{"formula": "Ru (0001), bare", "case": "reaction Ru(dmbd)(CO)3 → C9H9O3Ru* + H* (by C-H scission; Ru(dmbd)(CO)3 = tricarbonyl(2,3-dimethylbutadiene)ruthenium) at a full inhibitor layer of acetic acid (bound by AcOH → C2H3O2* + ½ H2; 7.6 per nm²), cell footprint 1.57 nm²", "xc": "optB88-vdW//r2SCAN+rVV10", "remark": "not checked against measurements; from a constrained structure, not a true saddle; the inhibitors move aside, over an unknown barrier", "transition-state energy relative to the separated reactants [eV]": 4.83, "activation energy Ea referenced to the adsorbed state [eV]": 5.40, "shift of the transition-state energy by the inhibitor, inhibited less uninhibited surface, each at its best site [eV]": 7.70}
{"formula": "H-containing amorphous SiBCN (8 at.% H, simulated as Si₂₈B₂₄N₅₄C₈H₁₀)", "case": "reaction B-C + H2 → B-H + H-C of one molecule with one B-C bond, attack on B bonded to 1 N and 2 C, at one 1.64 Å bond chosen for a low-energy TS, the leaving C linked to 2 B and 2 Si with angles of 91°, 117° and 121° to that bond", "xc": "r2SCAN+rVV10", "remark": "barely checked against measurements; the glass is a bond-switching model; other bonds change too; this glass's gap and easiest reactions may be those of defects; probably about 0.2 eV too low, to judge by coupled cluster on molecules", "barrier height ΔE‡ relative to the infinitely separated molecule and glass [eV]": 0.60, "activation barrier ΔE‡ referenced to the molecule's most stable precursor state at the bond [eV]": 0.76}
{"formula": "W (110), bare", "case": "reaction [C2H3O2]* + MoCp2H2 → H* + [C2H3O2]MoH(C5H5)2* (MoCp2H2 = bis(cyclopentadienyl)dihydridomolybdenum) at a full inhibitor layer of acetic acid (bound by AcOH → C2H3O2* + ½ H2; 7.4 per nm²), less one molecule per cell,, cell footprint 1.48 nm²", "xc": "rev-vdW-DF2//r2SCAN+rVV10", "remark": "not checked against measurements; from a constrained structure, not a true saddle", "transition-state energy relative to the separated reactants [eV]": 7.57, "activation energy Ea referenced to the adsorbed state [eV]": 7.95}
{"formula": "Si₃₆N₂₂C₂₈H₅₄ model of a-SiCN:H at 39 at% H", "case": "reaction Si-C + HF → Si-F + H-C of one molecule with one Si-C bond, one typical bond, r = 1.89 Å, θ(Si–C–X) = 107°/110°/115°, nearest neighbors of attacked Si: 3 N and 1 C, of leaving C: 2 H and 2 Si", "xc": "r2SCAN on r2SCAN+rVV10 geometries", "remark": "barely checked against measurements; the glass is a bond-switching model; probably about 0.2 eV too low, to judge by coupled cluster on molecules", "barrier height ΔE‡ relative to the infinitely separated molecule and glass [eV]": 1.85, "activation barrier ΔE‡ referenced to the molecule's most stable precursor state at the bond [eV]": 2.11}
{"formula": "amorphous La2Si2O7", "case": "reaction La-O + H2O → La-OH + H-O of one molecule with one La-O bond, at one 2.64 Å bond picked as typical, with the attacked La bonded to 8 O, and the leaving O to 1 Si and 3 La at angles of 94°, 98° and 113° to the bond", "xc": "r2SCAN+rVV10", "remark": "barely checked against measurements; a learned potential made the glass; other bonds change too; probably about 0.2 eV too low, to judge by coupled cluster on molecules; the search is unsure in glasses with a metal; the attacked bond doesn't fully break; a higher saddle may lie on the way", "barrier height ΔE‡ relative to the infinitely separated molecule and glass [eV]": 0.31, "activation barrier ΔE‡ referenced to the molecule's most stable precursor state at the bond [eV]": 1.27}
{"formula": "amorphous Al₂SiO₅ network", "case": "reaction Al-O + H2O → Al-OH + H-O of one molecule with one Al-O bond, attack on Al bonded to 4 O, cleaving one typical 1.81 Å bond to O that links 3 Al, at 110° and 115° to that bond", "xc": "r2SCAN+rVV10", "remark": "barely checked against measurements; a learned potential made the glass; other bonds change too; probably about 0.2 eV too low, to judge by coupled cluster on molecules; the search is unsure in glasses with a metal; the attacked bond doesn't fully break", "barrier height ΔE‡ relative to the infinitely separated molecule and glass [eV]": 1.58}
{"formula": "methylated amorphous SiO₂ with 2.8 × 10¹⁴ Si-CH₃/cm² and 1.4 × 10¹⁴ OH/cm² (SiOCH model)", "case": "reaction O-H* + Ru(cymene)(chd) → O-Ru(chd)(cymene·H)* (Ru(cymene)(chd) = (1,3-cyclohexadiene)(p-cymene)ruthenium) at a full inhibitor layer of (dimethylamino)trimethylsilane (bound by SiMe3(NMe2) + H* → SiC3H9* + C2H7N; 0.7 per nm²), cell footprint 1.45 nm²", "xc": "HSE06-D3(BJ)//r2SCAN+rVV10", "remark": "not checked against measurements; an unconfirmed saddle; one patch of a glass that a learned potential made; the slab may have a lower form", "transition-state energy relative to the separated reactants [eV]": 1.53, "activation energy Ea referenced to the adsorbed state [eV]": 2.43, "shift of the transition-state energy by the inhibitor, inhibited less uninhibited surface, each at its best site [eV]": 0.69}
{"formula": "a-Ta₂O₅ slab with 4.7 surface OH per nm²", "case": "reaction O-H* + HfCl4 → O-HfCl3* + HCl at a full inhibitor layer of bis(dimethylamino)dimethylsilane (bound by SiMe2(NMe2)2 + H* → SiC4H12N* + C2H7N; 3.1 per nm²), cell footprint 1.27 nm²", "xc": "rev-vdW-DF2//r2SCAN+rVV10", "remark": "not checked against measurements; an unconfirmed saddle; one patch of a glass that a learned potential made; the slab has a lower form", "transition-state energy relative to the separated reactants [eV]": 1.19, "activation energy Ea referenced to the adsorbed state [eV]": 1.58, "shift of the transition-state energy by the inhibitor, inhibited less uninhibited surface, each at its best site [eV]": 2.32}
{"formula": "bare Mo(110)", "case": "reaction Mo-[C3H7Si]* + MoCl5 → Mo-MoCl4* + [C3H7Si]Cl at a full inhibitor layer of trichloro(propyl)silane (bound by Si(nPr)Cl3 → SiC3H7* + 3 Cl*; 2.0 per nm²), 1.54 nm² cell", "xc": "r2SCAN+rVV10", "remark": "not checked against measurements; a higher saddle may lie on the way; from a constrained structure, not a true saddle", "transition-state energy relative to the separated reactants [eV]": -0.89, "activation energy Ea referenced to the adsorbed state [eV]": 1.45}
{"formula": "a-HfO₂ slab with 6.7 surface OH per nm²", "case": "reaction O-H* + Hf(NMe2)4 → O-Hf(NMe2)3* + HNMe2 (Hf(NMe2)4 = tetrakis(dimethylamido)hafnium) at a full inhibitor layer of methanesulfonic acid (bound by MeSO3H + OH* → CH3SO3* + H2O; 4.2 per nm²), cell footprint 1.19 nm²", "xc": "optB88-vdW//r2SCAN+rVV10", "remark": "not checked against measurements; a surface atom is drawn up, over an unknown barrier; from a constrained structure, not a true saddle; one patch of a glass that a learned potential made; the top may be a constrained point on the way into the layer", "transition-state energy relative to the separated reactants [eV]": 0.15, "shift of the transition-state energy by the inhibitor, inhibited less uninhibited surface, each at its best site [eV]": 2.16}
{"formula": "TiN(111) terminated by a full O overlayer where the next N plane would sit, with one H per three O", "case": "reaction [C5H13O2Si]* + Ru(tmm)(CO)3 → [C5H13O2Si]Ru(tmm)(CO)2* + CO (Ru(tmm)(CO)3 = tricarbonyl(trimethylenemethane)ruthenium) at a full inhibitor layer of trimethoxy(propyl)silane (bound by Si(nPr)(OMe)3 + H* → SiC5H13O2* + CH4O; 1.8 per nm²), cell footprint 1.62 nm²", "xc": "rev-vdW-DF2//r2SCAN+rVV10", "remark": "not checked against measurements", "transition-state energy relative to the separated reactants [eV]": 1.59, "activation energy Ea referenced to the adsorbed state [eV]": 2.09, "energy change of reaction from isolated reactants to adsorbed products [eV]": 1.27, "overall reaction energy, separated reactants to separated products [eV]": 1.41}
{"formula": "a-Al₂O₃ slab with 7.2 surface OH per nm²", "case": "reaction WOCl4 → WOCl3* + Cl* (with one of the surface's O pulled off it and onto the W in the product's settled form), cell footprint 1.11 nm²", "xc": "HSE06-D3(BJ)//r2SCAN+rVV10", "remark": "r2SCAN+rVV10 missed its lab check on barriers; a higher saddle may lie on the way; one patch of a glass that a learned potential made; other bonds change too; the slab has a lower form", "transition-state energy relative to the separated reactants [eV]": -1.35}